Calculated properties

[PBEsol] YFePd6 [P4/mmm], neutral Fe vacancy, 32-atom cell: density of states within about 0.4 eV of the Fermi energy = 0.824 states/eV per atom, spin polarization near the Fermi level = -10.14 %, total spin magnetic moment of the cell = 12.34 Bohr magnetons, largest single-site spin moment (m_max) = 3.380 Bohr magnetons
[PBEsol] Zr3Zn3N [Fd-3m]: density of states within about 0.4 eV of the Fermi energy = 0.647 states/eV per atom
[r2SCAN] Si2CN4 [Pc, monoclinic], silicon-site chromium (CrSi), 1 in 8 (remark: doubtful: two programs disagree under PBEsol): largest single-site spin moment (m_max) = 1.904 Bohr magnetons
[HSEsol] SrLa2Cu6(10-10) surface [P6/mmm, hexagonal], 12.8 Å film: work function φ = 3.18 eV
[PBEsol] Hg3Zn3SeTe5 [Pm], neutral Hg vacancy (site 2 of 3), 24-atom cell, from the pure elements: defect formation enthalpy ΔH_f = 1.51 eV
[HSEsol] MgZrZn2(110) surface [Fm-3m, cubic], 16.1 Å film: work function φ = 4.36 eV
[HSE06+D3] Bi4Te3SeS2 [Cm]: excess enthalpy over a mechanical mixture of C2/m Bi2Te2S and C2/m Bi2Se2S = 2.786 meV/atom
[r2SCAN] rhombohedral bismuth ferrite, bismuth-site zinc (ZnBi), 1 in 6: theoretical maximum gap around the Fermi energy = 1.155 eV, theoretical energy separation between the highest filled and lowest empty states = 0.000 eV
[rSCAN] Ti3SnO [Cmcm] (remark: doubtful: it includes the strain energy of another functional's geometry): E_f = -1.33 eV per atom
[HSE06] In2AlAs3 [P2_1, monoclinic], neutral interstitial arsenic (As_i), 48-atom cell: theoretical maximum gap around the Fermi energy = 1.062 eV, theoretical energy separation between the highest filled and lowest empty states = 0.000 eV
[rev-vdW-DF2] AlGaS2I2 [Pc, monoclinic] (remark: doubtful: it includes the strain energy of another functional's geometry): E_f = -0.93 eV per atom
[r2SCAN] MnBiS2Cl [Pnma, orthorhombic], neutral bismuth-on-manganese antisite (BiMn), 40-atom cell (remark: not the ground state): average outward displacement of the defect's nearest neighbors = 0.189 Å, max. displacement of host atoms = 0.442 Å
[PBEsol] Ir2PdNi(11-20) surface [R-3m, rhombohedral], 4.0 Å film: density of states within about 0.2 eV of the Fermi energy = 1.793 states/eV per atom
[vdW-DF2] Cs2Y2S3Te [P3m1, trigonal]: theoretical maximum gap around the Fermi energy = 0.913 eV, theoretical energy separation between the highest filled and lowest empty states = 0.913 eV
[vdW-DF-C09] SrCa3Zr4O12 [P-42m, tetragonal] (remark: doubtful: it includes the strain energy of another functional's geometry): excess enthalpy over a mechanical mixture of I4/mcm SrZrO3 and I4/mcm CaZrO3 = 1.828 meV/atom
[r2SCAN] In4AlAsSb4 [Imm2, orthorhombic], antimony-site germanium (GeSb) (site 2 of 4), 1 in 12: lattice constant a = 4.462 Å, unit-cell edge length b = 4.506 Å, unit-cell edge length c = 31.98 Å, mean dopant-site bond length (CN = 4) = 2.624 Å, ΔV/V (per-atom volumes) = -1.375 %